With r2SCAN+rVV10, we obtain for one Kr atom in amorphous-phase MgSiO3 (at one cell's bottleneck, in a ring of 4 Mg, 3 Si and 7 O atoms, centred 1.56 Å from the nearest atom of the undisturbed glass, closest contact Kr to O 2.58 Å) (remark: a learned potential made the glass; bonds of the glass change; a lower path may be missing) a jump length across the barrier of 7.0 Å, a max net atomic shift over the hop (glass atoms only) of 1.4 Å, a hopping barrier for that one jump from its shallower minimum, using coarser settings of 1.02 eV and an ETS − E(deeper site) for that single hop at coarser settings of 1.42 eV. Calculations on one He atom in hydrogenated amorphous silicon carbide (SiC:H) with 42% H (modelled as Si40C44H60) (at one cell's bottleneck, in a ring of 13 Si and 13 C atoms, centred 1.23 Å from the nearest atom of the undisturbed glass, closest contact He to H 1.78 Å) with r2SCAN+rVV10 (remark: the glass is a bond-switching model) yield a jump length across the barrier of 3.6 Å, a max net atomic shift over the hop (glass atoms only) of 0.2 Å, a hopping barrier for that one jump from its shallower minimum, using coarser settings of 0.15 eV and an ETS − E(deeper site) for that single hop at coarser settings of 0.62 eV.